{"formula": "BaSr3F8", "sg": "R-3m", "xc": "PET-MAD-S 1.6+D3(BJ) (machine-learned potential)", "volume per atom [Å³/atom]": 16.9}